DFT results

Calculations on YIr2 on Si(001) with r2SCAN yield an interfacial energy of -0.27 J/m².